Relaxed structures from a DFT study of these cases:
- the reaction Al(py)* + pyridine(g) → Al(py)2* (py = pyridine) at a top Al atom (originally bonded to 5 F) on amorphous AlF3
- the reaction Al(py)2* + 3 F* → Al vacancy + AlF3(py)2(g) (py = pyridine) at a top Al atom (originally bonded to 5 F) on amorphous AlF3
- the reaction Al* + 3 F* → Al vacancy + AlF3(g) at a top Al atom (originally bonded to 5 F) on amorphous AlF3
- the reaction Al* + 3 F* + 2 pyridine(g) → Al vacancy + AlF3(py)2(g) (py = pyridine) at a top Al atom (originally bonded to 5 F) on amorphous AlF3
- a top Al atom (originally bonded to 5 F) carrying 1 py (py = pyridine) on amorphous AlF3
- a top Al atom (originally bonded to 5 F) carrying 2 py (py = pyridine) on amorphous AlF3

They can include metastable forms and reference structures, such as a clean host or a free molecule. Learned potentials proposed many of the starting structures, and made any amorphous part.

A slab (Al26C10F78H10N2), relaxed in r2SCAN+rVV10 with the first 46 atoms held:
126
Lattice="11.8 0 0 0 11.8 0 0 0 30" pbc="T T F"
F 4.232 4.825 6
F 7.532 1.779 6.13
F 10.342 5.325 6.443
F 2.016 9.974 6.829
F 7.903 9.888 6.899
Al 4.697 4.267 7.444
F 6.122 3.341 7.53
Al 11.364 5.458 7.707
F 3.71 11.646 7.723
Al 7.35 1.844 7.753
F 1.009 4.67 7.779
F 11.747 7.155 7.963
F 8.115 0.281 8.149
F 3.412 3.431 8.271
Al 2.283 10.611 8.316
F 5.844 1.202 8.478
F 8.47 3.032 8.482
Al 7.776 10.323 8.475
F 5.192 5.487 8.572
F 8.336 5.902 8.649
F 10.634 9.55 8.709
F 6.002 10.549 8.81
F 1.229 0.101 8.916
F 10.462 4.67 9.047
F 7.917 8.578 9.028
F 1.334 9.37 9.172
Al 4.735 11.797 9.189
F 10.519 0.716 9.45
Al 11.653 8.364 9.37
F 3.644 1.397 9.634
Al 8.75 4.389 9.651
F 3.485 10.546 9.693
F 10.215 7.314 9.765
F 1.349 2.265 10.023
F 6.98 4.283 10.031
F 1.316 7.132 9.981
Al 8.42 7.184 9.966
Al 3.026 3.008 10.056
Al 0.193 0.911 10.197
F 8.186 10.702 10.195
F 4.612 3.821 10.345
F 2.213 4.594 10.252
F 6.625 6.798 10.317
F 7.722 1.379 10.414
Al 5.566 5.362 10.387
F 4.015 6.357 10.532
F 5.335 0.194 10.874
F 8.835 5.687 10.898
F 9.315 3.333 10.959
F 11.441 9.001 11.113
Al 2.312 6.206 11.19
F 0.51 11.394 11.339
Al 8.428 0.215 11.384
F 8.623 8.208 11.442
F 11.187 1.855 11.518
F 3.246 2.44 11.758
F 0.708 5.919 11.902
F 9.876 11.103 11.897
F 5.322 9.787 12.048
F 5.825 5.053 12.15
F 2.45 7.636 12.279
Al 11.382 10.178 12.434
Al 10.045 2.848 12.527
F 7.118 11.592 12.505
F 8.924 1.474 12.613
F 11.151 4.188 12.555
F 3.009 5.188 12.591
F 5.258 7.38 12.629
Al 5.289 11.496 12.586
F 3.451 11.697 12.556
F 10.212 6.628 12.79
F 7.587 6.553 12.904
F 1.331 1.744 13.005
F 1.08 9.512 13.095
Al 8.866 7.824 13.165
Al 3.152 1.56 13.301
F 5.014 1.291 13.431
Al 11.642 5.69 13.408
F 10.141 9.126 13.365
F 8.928 4.021 13.473
F 7.417 8.935 13.525
Al 6.024 6.084 13.623
Al 5.507 8.869 13.602
F 11.557 11.438 13.797
F 10.894 2.161 14.011
Al 2.055 8.224 14.014
F 3.757 8.962 13.95
F 3.258 3.1 14.147
F 0.47 7.209 14.06
F 1.156 4.742 14.191
F 5.546 10.61 14.201
Al 0.519 1.084 14.443
F 4.75 5.183 14.396
Al 2.948 4.917 14.461
F 2.822 6.713 14.613
F 2.354 0.717 14.709
H 6.991 2.815 14.718
F 7.11 5.172 14.804
F 8.927 7.01 14.777
F 5.885 7.54 14.816
F 10.626 5.19 14.893
Al 8.864 5.047 15.042
C 7.665 2.408 15.459
F 1.712 8.944 15.495
H 6.684 0.519 15.579
C 7.504 1.124 15.94
N 8.669 3.209 15.868
F 0.238 1.214 16.071
F 2.89 4.633 16.12
C 9.553 2.732 16.757
H 10.708 6.547 16.836
C 8.415 0.641 16.871
N 8.806 5.742 16.939
H 10.376 3.385 17.024
H 6.874 5.048 17.188
C 9.457 1.457 17.283
H 8.321 11.432 17.254
C 9.827 6.445 17.457
C 7.675 5.61 17.651
H 10.214 1.11 17.969
C 9.754 7.023 18.711
C 7.523 6.178 18.902
H 10.605 7.573 19.088
H 6.584 6.062 19.425
C 8.583 6.893 19.444
H 8.494 7.348 20.423

A slab (Al26C10F78H10N2), relaxed in r2SCAN+rVV10 with the first 46 atoms held:
126
Lattice="11.8 0 0 0 11.8 0 0 0 30" pbc="T T F"
F 4.232 4.825 6
F 7.532 1.779 6.13
F 10.342 5.325 6.443
F 2.016 9.974 6.829
F 7.903 9.888 6.899
Al 4.697 4.267 7.444
F 6.122 3.341 7.53
Al 11.364 5.458 7.707
F 3.71 11.646 7.723
Al 7.35 1.844 7.753
F 1.009 4.67 7.779
F 11.747 7.155 7.963
F 8.115 0.281 8.149
F 3.412 3.431 8.271
Al 2.283 10.611 8.316
F 5.844 1.202 8.478
F 8.47 3.032 8.482
Al 7.776 10.323 8.475
F 5.192 5.487 8.572
F 8.336 5.902 8.649
F 10.634 9.55 8.709
F 6.002 10.549 8.81
F 1.229 0.101 8.916
F 10.462 4.67 9.047
F 7.917 8.578 9.028
F 1.334 9.37 9.172
Al 4.735 11.797 9.189
F 10.519 0.716 9.45
Al 11.653 8.364 9.37
F 3.644 1.397 9.634
Al 8.75 4.389 9.651
F 3.485 10.546 9.693
F 10.215 7.314 9.765
F 1.349 2.265 10.023
F 6.98 4.283 10.031
F 1.316 7.132 9.981
Al 8.42 7.184 9.966
Al 3.026 3.008 10.056
Al 0.193 0.911 10.197
F 8.186 10.702 10.195
F 4.612 3.821 10.345
F 2.213 4.594 10.252
F 6.625 6.798 10.317
F 7.722 1.379 10.414
Al 5.566 5.362 10.387
F 4.015 6.357 10.532
F 5.333 0.21 10.869
F 8.833 5.68 10.905
F 9.308 3.313 10.951
F 11.469 9.008 11.098
Al 2.297 6.204 11.191
F 0.55 11.409 11.336
Al 8.421 0.203 11.376
F 11.208 1.862 11.516
F 8.609 8.189 11.461
F 3.246 2.455 11.757
F 9.917 11.139 11.825
F 0.677 5.915 11.9
F 5.252 9.803 12.029
F 5.858 5.068 12.154
F 2.432 7.627 12.283
Al 11.403 10.201 12.408
Al 10.047 2.805 12.504
F 7.101 11.591 12.495
F 3.431 11.724 12.544
F 8.942 1.426 12.612
F 11.059 4.218 12.56
F 2.977 5.184 12.596
F 5.277 7.378 12.613
Al 5.269 11.503 12.575
F 10.166 6.672 12.853
F 1.335 1.773 13.011
F 7.643 6.562 13.042
F 1.093 9.527 13.088
Al 8.856 7.928 13.234
Al 3.151 1.577 13.298
F 10.158 9.226 13.302
F 5.006 1.304 13.429
Al 11.583 5.721 13.401
F 7.331 9.011 13.434
F 8.85 3.817 13.497
Al 6.037 6.096 13.633
Al 5.489 8.877 13.576
F 11.575 11.463 13.781
F 3.744 8.943 13.948
F 10.901 2.168 14.009
Al 2.034 8.23 14.016
F 3.246 3.117 14.146
F 0.444 7.221 14.065
F 1.093 4.767 14.204
F 5.495 10.628 14.186
Al 0.533 1.095 14.444
F 4.734 5.212 14.387
Al 2.916 4.93 14.456
F 2.788 6.716 14.623
F 2.357 0.731 14.711
F 7.105 5.063 14.784
F 10.466 5.16 14.844
F 5.883 7.547 14.808
H 6.804 2.635 14.862
F 8.954 7.544 14.9
Al 8.792 4.683 15.077
C 7.517 2.175 15.534
F 1.701 8.959 15.494
H 6.516 0.297 15.622
N 8.568 2.933 15.917
C 7.366 0.872 15.958
F 0.247 1.24 16.071
F 2.867 4.63 16.112
C 9.498 2.403 16.729
H 10.65 6.42 16.665
C 8.337 0.322 16.788
N 8.737 5.645 16.818
H 10.345 3.03 16.978
H 6.783 5.019 17.114
H 8.259 11.089 17.105
C 9.415 1.1 17.181
C 9.756 6.396 17.271
C 7.588 5.618 17.52
H 10.216 0.704 17.787
C 9.662 7.127 18.44
C 7.419 6.337 18.686
H 10.512 7.714 18.76
H 6.468 6.297 19.198
C 8.476 7.103 19.158
H 8.372 7.679 20.07

A slab (Al26C10F78H10N2), relaxed in r2SCAN+rVV10 with the first 46 atoms held:
126
Lattice="11.8 0 0 0 11.8 0 0 0 30" pbc="T T F"
F 4.232 4.825 6
F 7.532 1.779 6.13
F 10.342 5.325 6.443
F 2.016 9.974 6.829
F 7.903 9.888 6.899
Al 4.697 4.267 7.444
F 6.122 3.341 7.53
Al 11.364 5.458 7.707
F 3.71 11.646 7.723
Al 7.35 1.844 7.753
F 1.009 4.67 7.779
F 11.747 7.155 7.963
F 8.115 0.281 8.149
F 3.412 3.431 8.271
Al 2.283 10.611 8.316
F 5.844 1.202 8.478
F 8.47 3.032 8.482
Al 7.776 10.323 8.475
F 5.192 5.487 8.572
F 8.336 5.902 8.649
F 10.634 9.55 8.709
F 6.002 10.549 8.81
F 1.229 0.101 8.916
F 10.462 4.67 9.047
F 7.917 8.578 9.028
F 1.334 9.37 9.172
Al 4.735 11.797 9.189
F 10.519 0.716 9.45
Al 11.653 8.364 9.37
F 3.644 1.397 9.634
Al 8.75 4.389 9.651
F 3.485 10.546 9.693
F 10.215 7.314 9.765
F 1.349 2.265 10.023
F 6.98 4.283 10.031
F 1.316 7.132 9.981
Al 8.42 7.184 9.966
Al 3.026 3.008 10.056
Al 0.193 0.911 10.197
F 8.186 10.702 10.195
F 4.612 3.821 10.345
F 2.213 4.594 10.252
F 6.625 6.798 10.317
F 7.722 1.379 10.414
Al 5.566 5.362 10.387
F 4.015 6.357 10.532
F 5.337 0.193 10.873
F 8.835 5.687 10.898
F 9.308 3.331 10.96
F 11.442 9.001 11.113
Al 2.313 6.205 11.188
F 0.511 11.394 11.339
Al 8.427 0.214 11.384
F 8.62 8.206 11.443
F 11.183 1.853 11.518
F 3.248 2.438 11.755
F 0.709 5.915 11.895
F 9.876 11.103 11.897
F 5.321 9.784 12.048
F 5.828 5.055 12.153
F 2.448 7.635 12.278
Al 11.382 10.179 12.434
Al 10.038 2.847 12.528
F 11.141 4.188 12.542
F 7.118 11.588 12.504
F 8.921 1.472 12.618
F 3.014 5.187 12.587
F 5.26 7.378 12.633
Al 5.29 11.493 12.585
F 3.451 11.694 12.552
F 10.213 6.63 12.786
F 7.591 6.546 12.913
F 1.333 1.743 12.999
F 1.077 9.509 13.099
Al 8.867 7.824 13.166
Al 3.154 1.556 13.296
F 5.014 1.288 13.43
Al 11.642 5.685 13.398
F 10.14 9.127 13.364
F 8.921 4.018 13.484
F 7.416 8.931 13.527
Al 6.026 6.085 13.632
Al 5.505 8.868 13.603
F 11.558 11.439 13.797
F 3.753 8.962 13.949
F 10.896 2.164 14.011
Al 2.054 8.218 14.014
F 3.261 3.095 14.141
F 0.471 7.201 14.058
F 1.158 4.733 14.175
F 5.545 10.609 14.201
Al 0.522 1.086 14.438
F 4.755 5.174 14.397
Al 2.948 4.911 14.452
F 2.825 6.707 14.609
F 2.354 0.714 14.704
H 6.896 2.887 14.819
F 7.114 5.202 14.842
F 8.937 7.013 14.779
F 5.878 7.545 14.82
F 10.633 5.179 14.875
Al 8.87 5.056 15.053
C 7.606 2.447 15.505
F 1.709 8.932 15.498
H 6.603 0.57 15.624
N 8.646 3.22 15.88
C 7.451 1.152 15.957
F 0.252 1.218 16.067
F 2.879 4.621 16.109
C 9.567 2.704 16.707
H 10.788 6.602 16.703
C 8.404 0.626 16.819
H 10.413 3.336 16.949
N 8.921 5.746 16.953
C 9.479 1.414 17.199
H 8.317 11.407 17.175
H 7.036 4.999 17.355
C 9.966 6.465 17.395
H 10.272 1.036 17.825
C 7.862 5.571 17.76
C 9.995 7.012 18.664
C 7.814 6.101 19.036
H 10.864 7.575 18.975
C 8.902 6.83 19.498
H 6.934 5.945 19.644
H 8.895 7.253 20.495

A slab (Al26C10F78H10N2), relaxed in r2SCAN+rVV10 with the first 46 atoms held:
126
Lattice="11.8 0 0 0 11.8 0 0 0 30" pbc="T T F"
F 4.232 4.825 6
F 7.532 1.779 6.13
F 10.342 5.325 6.443
F 2.016 9.974 6.829
F 7.903 9.888 6.899
Al 4.697 4.267 7.444
F 6.122 3.341 7.53
Al 11.364 5.458 7.707
F 3.71 11.646 7.723
Al 7.35 1.844 7.753
F 1.009 4.67 7.779
F 11.747 7.155 7.963
F 8.115 0.281 8.149
F 3.412 3.431 8.271
Al 2.283 10.611 8.316
F 5.844 1.202 8.478
F 8.47 3.032 8.482
Al 7.776 10.323 8.475
F 5.192 5.487 8.572
F 8.336 5.902 8.649
F 10.634 9.55 8.709
F 6.002 10.549 8.81
F 1.229 0.101 8.916
F 10.462 4.67 9.047
F 7.917 8.578 9.028
F 1.334 9.37 9.172
Al 4.735 11.797 9.189
F 10.519 0.716 9.45
Al 11.653 8.364 9.37
F 3.644 1.397 9.634
Al 8.75 4.389 9.651
F 3.485 10.546 9.693
F 10.215 7.314 9.765
F 1.349 2.265 10.023
F 6.98 4.283 10.031
F 1.316 7.132 9.981
Al 8.42 7.184 9.966
Al 3.026 3.008 10.056
Al 0.193 0.911 10.197
F 8.186 10.702 10.195
F 4.612 3.821 10.345
F 2.213 4.594 10.252
F 6.625 6.798 10.317
F 7.722 1.379 10.414
Al 5.566 5.362 10.387
F 4.015 6.357 10.532
F 5.377 0.204 10.841
F 9.438 3.237 10.799
F 8.842 5.662 10.906
F 11.431 8.99 11.059
Al 2.304 6.191 11.163
Al 8.459 0.21 11.347
F 0.563 11.399 11.297
F 8.596 8.212 11.437
F 11.325 1.86 11.671
F 3.088 2.415 11.803
F 9.962 11.158 11.764
F 0.723 5.994 11.962
F 5.32 9.783 11.99
F 5.896 5.073 12.165
F 2.572 7.622 12.205
Al 11.404 10.2 12.332
Al 10.021 2.881 12.437
F 11.071 4.276 12.498
Al 5.347 11.491 12.541
F 7.164 11.591 12.485
F 3.526 11.675 12.516
F 9.031 1.413 12.557
F 2.982 5.195 12.629
F 5.338 7.353 12.639
F 10.254 6.849 12.739
F 1.231 9.512 12.765
F 8.579 3.878 13.038
F 7.713 6.61 13.041
Al 8.891 7.976 13.232
F 10.171 9.28 13.243
F 5.095 1.344 13.307
Al 3.261 1.526 13.364
Al 11.524 5.812 13.412
F 7.372 9.061 13.401
F 1.506 1.124 13.467
Al 5.572 8.868 13.543
Al 6.166 6.074 13.677
Al 2.102 8.313 13.802
F 11.673 11.189 13.83
F 3.79 8.959 13.915
F 0.507 7.43 14.044
F 5.528 10.617 14.146
F 3.202 3.098 14.176
F 10.183 2.792 14.305
F 1.057 4.938 14.266
F 4.778 5.263 14.406
Al 2.916 4.998 14.452
F 10.221 5.29 14.578
F 2.768 6.86 14.644
Al 8.847 4.033 14.792
F 7.339 5.1 14.818
F 5.959 7.577 14.813
Al 1.382 11.589 14.751
F 3.105 0.408 14.898
F 9.018 7.761 14.913
H 9.118 1.042 15.032
F 1.777 9.84 15.014
C 8.134 1.21 15.444
N 7.673 2.478 15.402
C 6.442 2.714 15.901
H 6.084 3.731 15.857
C 7.4 0.167 15.973
H 7.816 10.968 15.957
F 0.702 0.37 16.143
F 2.905 4.712 16.105
C 5.649 1.719 16.44
C 6.133 0.421 16.479
H 8.69 6.273 16.619
N 9.373 4.318 16.686
H 4.66 1.976 16.796
H 10.23 2.44 16.847
H 5.524 11.417 16.873
C 9.219 5.543 17.222
C 10.098 3.396 17.339
C 9.769 5.867 18.447
C 10.688 3.66 18.559
H 9.629 6.864 18.841
H 11.286 2.896 19.035
C 10.518 4.916 19.125
H 10.981 5.155 20.074
